With DFT (PBEsol), we obtain for Ag<sub>6</sub>InSi (P4/mmm, #123) a DOS within ~0.2 eV of E<sub>F</sub> of 0.272 states/eV per atom.
Calculations on Mg<sub>2</sub>AuCu<sub>3</sub> (R-3m, #166) (under biaxial strain of +1.5% in the (0001) plane) with r2SCAN meta-GGA yield a DOS within ~0.2 eV of E<sub>F</sub> of 0.414 states/eV per atom.
Calculations on ordered Ta<sub>0.5</sub>Nb<sub>0.5</sub>C (P3m1, #156) (same cell size and shape as TaNbN<sub>2</sub>) with vdW-DF-C09 yield a DOS within ~0.2 eV of E<sub>F</sub> of 0.666 states/eV per atom and a Fermi-surface average of v<sub>F</sub> of 3.849 10⁵ m/s.
Calculations on Nb3VCN3 (Pmm2) (+2% uniaxial strain along [010], other dimensions held) with r2SCAN meta-GGA yield a DOS within ~0.2 eV of E<sub>F</sub> of 0.550 states/eV per atom.
Calculations on a 2D form of ScInNb<sub>2</sub>S<sub>4</sub>Se<sub>4</sub> with DFT (PBEsol) yield a DOS within ~0.2 eV of E<sub>F</sub> of 0.187 states/eV per atom.
With AM05, we obtain for Cr2VWMn4 (R-3m) a DOS within ~0.2 eV of E<sub>F</sub> of 1.335 states/eV per atom.
With DFT (PBE), we obtain for Ru<sub>3</sub>Pd<sub>2</sub>Ge<sub>2</sub>Si<sub>3</sub> (Cmmm, #65) (under 3 GPa) (remark: doubtful) a DOS within ~0.2 eV of E<sub>F</sub> of 0.315 states/eV per atom.
Calculations on MAX-phase Nb<sub>2</sub>CGe with DFT-LDA yield a DOS within ~0.2 eV of E<sub>F</sub> of 0.366 states/eV per atom.
With TPSS, we obtain for ordered PdSn<sub>0.5</sub>Ge<sub>0.5</sub> (Pmn2<sub>1</sub>, #31) (uniaxial strain ∥ [100]: -1%) a DOS within ~0.2 eV of E<sub>F</sub> of 0.249 states/eV per atom.
With r2SCAN+rVV10, we obtain for Co<sub>9</sub>Ag (Amm2, #38) a DOS within ~0.2 eV of E<sub>F</sub> of 0.724 states/eV per atom, an electron spin polarization in an energy window around E<sub>F</sub> of -66.03 % and a maximum site-projected spin moment of 1.989 μ_B.
With GFN1-xTB (tight binding), we obtain for NbWS<sub>2</sub>Se<sub>2</sub> (Cm, #8) a DOS within ~0.2 eV of E<sub>F</sub> of 0.663 states/eV per atom.
With PW91, we obtain for MnNbAs<sub>2</sub> (P-3m1, #164) (under biaxial strain of +1% in the (0001) plane) a DOS within ~0.2 eV of E<sub>F</sub> of 0.669 states/eV per atom, a Fermi-surface average of v<sub>F</sub> of 2.989 10⁵ m/s, an electron spin polarization in an energy window around E<sub>F</sub> of -25.55 % and a maximum site-projected spin moment of 2.294 μ_B.
With vdW-DF-C09, we obtain for NbWC (P3m1) (-0.5% uniaxial strain along [11-20]) a DOS within ~0.2 eV of E<sub>F</sub> of 0.366 states/eV per atom, a Fermi-surface average of v<sub>F</sub> of 6.296 10⁵ m/s, an E<sub>strain</sub> of 0.462 meV atom⁻¹ and a uniaxial stress (tension positive) of -2.154 GPa.
With DFT (PBE), we obtain for niobium(IV) oxide (I4<sub>1</sub>/amd, #141) (under biaxial strain of -1.5% in the (001) plane) a DOS within ~0.2 eV of E<sub>F</sub> of 0.236 states/eV per atom, an E<sub>strain</sub> of 12.22 meV atom⁻¹ and an average in-plane stress (tensile positive) of -11.09 GPa.
Calculations on the Y-Pd-Al-Bi compound Y₄Pd₄AlBi (P4/m) with AM05 yield a DOS within ~0.2 eV of E<sub>F</sub> of 0.574 states/eV per atom.
Calculations on ZrTiSi2 (Pmc21) (+1.2% biaxial strain in the (001) plane) with DFT (PBEsol) yield a DOS within ~0.2 eV of E<sub>F</sub> of 0.297 states/eV per atom, an E<sub>strain</sub> of 3.879 meV atom⁻¹ and an average in-plane stress (tensile positive) of 3.280 GPa.